Calculated properties

[r²SCAN] bcc-Mo Σ11[1-10](332) STGB with S impurities, interstitial, 1.07 solute atoms per nm²: d_min(S-Mo) = 2.27 Å, S solute Bader net charge = -1.18 e, GB expansion along the plane normal, referenced to the clean GB = 0.11 Å